DFT results

## trigonal strontium calcium oxide (Sr₂CaO₃) in P3̄m1
r²SCAN results
remark: without LO-TO splitting
highest Γ-point phonon frequency: 478 cm^-1